compound, symmetry, case, observed, functional, remark, result
orthorhombic Hf3NbO8, Pmm2, -, -, DFT-r2SCAN, doubtful, density of states within about 0.4 eV of the Fermi energy 0.310 states/eV per atom
hexagonal CaPbP, P-6m2, -, -, DFT-PBE, -, density of states within about 0.2 eV of the Fermi energy 0.398 states/eV per atom; average electron speed at the Fermi level 6.173 10⁵ m/s
monoclinic AgScSSe, Cc, -, -, mBJ, -, calculated Eg 2.02 eV
tetragonal gallium bismide, P4/nmm, -, -, PBE+D3(BJ), doubtful, density of states within about 0.4 eV of the Fermi energy 0.353 states/eV per atom
GeSSe, -, "two-dimensional crystal, in the unit cell of SnSSe", -, DFT-PBEsol, doubtful, valence band maximum below the vacuum level 6.29 eV
tetragonal Sr2MnO3Cl, P4/nmm, in the ferromagnetic phase, -, rSCAN, -, density of states within about 0.4 eV of the Fermi energy 0.139 states/eV per atom; near-EF spin polarization 100 %; max. atomic spin moment ms 3.631 μB
tetragonal AgIn, P4/mmm, ε_biax = +2.4% in the (001) plane, -, DFT-PBE, -, frequency of the lowest Γ-point optical mode (negative values denote imaginary frequencies) 80.46 1/cm
hexagonal BiVS4, P-6m2, -, -, DFT-PBE, -, density of states within about 0.2 eV of the Fermi energy 0.685 states/eV per atom; near-EF spin polarization -21.88 %; max. atomic spin moment ms 0.690 μB
cubic Na3BiSe4, I-43m, -, -, DFT-r2SCAN, without LO-TO splitting, ω_max(Γ) 214 1/cm
cubic CoNi3Si8, Pm-3m, ε_biax = -1.5% in the (111) plane, -, GFN1-xTB (tight binding), -, mean atomic volume 14.4 Å³/atom
hexagonal tungsten disulphide, P63mc, -, "WS2 (P63/mmc): band gap 1.4 eV (indirect, bulk)", DFT-HSE06, -, calculated Eg 0.00 eV
rhombohedral Sc2InAlN4, R-3m, ε_biax = +2.4% in the (0001) plane, -, DFT-PBEsol, -, mean atomic volume 11.2 Å³/atom